r2SCAN meta-GGA run on Ag2HgO4 (silver mercury oxide) [I4_1/a], point defect Zn_Ag, 1 in 8 finished: total spin moment per cell = 1 μB, largest on-site spin moment = 0.205 μB
TASK run on Na2Li2SrP2 (sodium lithium strontium phosphide) [R-3m], point defect Ni_Li, 1 in 14 finished: total spin moment per cell = 0.993 μB, largest on-site spin moment = 0.766 μB
DFT (PBEsol) run on FeAlF6 (iron aluminum fluoride) [P-31c], point defect Al_Fe^×, 48-atom cell finished: total spin moment per cell = 25 μB, largest on-site spin moment = 4.069 μB
r²SCAN+D3(BJ)-ATM run on MgTiF6 (magnesium fluorotitanate) [R-3], point defect Ga_Ti, 1 in 4 finished: total spin moment per cell = 1 μB, largest on-site spin moment = 0.141 μB